Mo1 S4 Se2 V2 (P3m1) by HSE06 -> calculated band-gap energy 0.00 eV